Calculated properties

Compound & Symmetry & Functional & Transverse speed of sound in a polycrystal [km/s] & Elastic Debye temperature [K] \\
\hline
ZrSc$_5$Ru$_2$Pt$_4$ & I4/mmm & MACE-MPA-0 (machine-learned potential) & 2.142 & 275.7 \\